Calculated properties

| Formula | System | Functional | Remark | Result |
|---|---|---|---|---|
| a 2-atom Al cluster on bare TiN(111), ending in Ti | lowest flat-lying form | PBEsol | the program warned about an electronic state; the slab's magnetism may be an artefact | minimum Al-Al interatomic distance in the cluster 2.57 angstrom; minimum distance to surface Ti atoms 2.54 angstrom; total Bader charge of the cluster -0.84 e; Hirshfeld-partitioned net spin moment on the supported cluster 0.0 Bohr magnetons; cluster–support adhesion energy, E_adh (gas-phase cluster fixed in the adsorbed geometry as reference, positive for binding) 6.31 eV |
| 4-atom aluminum cluster on the (111) surface of silver | lowest heaped or upright form | r²SCAN+rVV10 | - | minimum Al-Al interatomic distance in the cluster 2.57 angstrom; minimum distance to surface Ag atoms 2.55 angstrom; total Bader charge of the cluster 2.06 e; Hirshfeld-partitioned net spin moment on the supported cluster 0.0 Bohr magnetons; cluster–support adhesion energy, E_adh (gas-phase cluster fixed in the adsorbed geometry as reference, positive for binding) 6.29 eV |
| 3-atom aluminum cluster on the (0001) surface of titanium | lowest flat-lying form | PBEsol | the program warned about an electronic state; the slab's magnetism may be an artefact | minimum Al-Al interatomic distance in the cluster 2.72 angstrom; minimum distance to surface Ti atoms 2.53 angstrom; Hirshfeld-partitioned net spin moment on the supported cluster 0.0 Bohr magnetons; cluster–support adhesion energy, E_adh (gas-phase cluster fixed in the adsorbed geometry as reference, positive for binding) 8.73 eV |
| aluminum cluster (n = 5) on a bare ZrN(100) substrate | lowest flat-lying form | r²SCAN+rVV10 | - | minimum Al-Al interatomic distance in the cluster 3.02 angstrom; minimum distance to surface N atoms 1.99 angstrom; total Bader charge of the cluster 0.96 e; Hirshfeld-partitioned net spin moment on the supported cluster 0.0 Bohr magnetons; cluster–support adhesion energy, E_adh (gas-phase cluster fixed in the adsorbed geometry as reference, positive for binding) 12.15 eV |
| 5-atom Al cluster on Ru(0001), with a full layer of H in fcc hollows | lowest heaped or upright form | r²SCAN+rVV10 | - | minimum Al-Al interatomic distance in the cluster 2.59 angstrom; minimum distance to surface H atoms 1.95 angstrom; total Bader charge of the cluster 4.92 e; Hirshfeld-partitioned net spin moment on the supported cluster 0.6 Bohr magnetons; cluster–support adhesion energy, E_adh (gas-phase cluster fixed in the adsorbed geometry as reference, positive for binding) 8.46 eV |
| 5-atom Al cluster adsorbed on Si(111) whose top Si atoms each carry one CH3 | lowest heaped or upright form | r²SCAN+rVV10 | - | minimum Al-Al interatomic distance in the cluster 2.47 angstrom; minimum distance to surface H atoms 3.05 angstrom; Hirshfeld-partitioned net spin moment on the supported cluster 0.9 Bohr magnetons; cluster–support adhesion energy, E_adh (gas-phase cluster fixed in the adsorbed geometry as reference, positive for binding) 0.53 eV |
| aluminum cluster (n = 5) on a bare alpha-phase Al2O3(0001) substrate | lowest heaped or upright form | r²SCAN+rVV10 | - | minimum Al-Al interatomic distance in the cluster 2.56 angstrom; minimum distance to surface O atoms 1.87 angstrom; Hirshfeld-partitioned net spin moment on the supported cluster 0.3 Bohr magnetons; cluster–support adhesion energy, E_adh (gas-phase cluster fixed in the adsorbed geometry as reference, positive for binding) 7.88 eV |
| a 5-atom Al cluster on bare GaAs(110) | lowest heaped or upright form | r²SCAN+rVV10 | - | minimum Al-Al interatomic distance in the cluster 2.49 angstrom; minimum distance to surface As atoms 2.59 angstrom; Hirshfeld-partitioned net spin moment on the supported cluster 0.7 Bohr magnetons; cluster–support adhesion energy, E_adh (gas-phase cluster fixed in the adsorbed geometry as reference, positive for binding) 6.50 eV |